Simulation summary

HSEsol gives CuLuBaSe₃ (space group Cmcm, No. 63) a calculated band gap of 1.6 eV.

PBEsol predicts that Pb2HgF6 (space group P21/c) has an E_f of -2.0 eV per atom.

r²SCAN+rVV10 gives ScLiCs₂I₆ (space group Fm3̄m, No. 225) a magnetic moment per atom of 0.0 μB per atom.

r2SCAN gives Ir₂Sr₂GeAs (space group P2₁, No. 4) an E_f of -0.8 eV per atom.

PBE gives CoYC (space group P4₂/mmc, No. 131) a density of 5.82 g/cm^3, a decomposition energy (negative if stable) of -34 meV per atom, a cohesive energy of 6.03 eV per atom and a DOS at EF of 0.56 per eV per atom.

r²SCAN+U gives VKF₆ (space group R3̄, No. 148) a F₂ release energy of 3.93 eV per molecule and a weight fraction released as F₂ in the first step of 9.3 %.

HSE06 predicts that AlRbO₂ (space group Fd3̄m, No. 227) has a calculated band gap of 5.1 eV.

HSE06 predicts that SbB₃S₆ (space group R3, No. 146) has a calculated band gap of 3.1 eV.

an optimally tuned hybrid (PBE-based) predicts that vacancy-ordered double perovskite PdRb₂Br₆ has a tuned short-range exact-exchange mixing parameter of 37.4 % and a spread Ω of the Wannier function used in the optimal tuning of 3.24 Å².

r²SCAN+rVV10 predicts that C₂F (space group P3̄m1, No. 164) has a shear modulus G of 90 GPa and a tensile modulus of 219 GPa.

PBE predicts that Ga₃Pd₇ (space group C2/m, No. 12) has a B0 of 152 GPa.

PBE+U predicts that CuCrF6 (space group P2/c) has a density of 3.94 g/cm^3.

r2SCAN gives Sc3Fe4Ge4 (space group Immm) a magnetic moment per atom of 0.0 μB per atom.

Measurements on MnKCl3 (tetragonal perovskite) find a density of 2.67 g/cm³ (flotation in toluene). r²SCAN+U predicts that MnKCl₃ (space group P4/mbm, No. 127) has a density of 2.66 g/cm^3 and a decomposition energy (negative if stable) of 10 meV per atom.

the free ion's multiplets gives rock-salt EuTe a free-ion μ_eff of the f ion at 300 K of 7.9 μ_B.

r2SCAN gives Cs2Hf2O5 (space group C2/m) a high-frequency dielectric constant ε∞ (r2SCAN) of 3.18.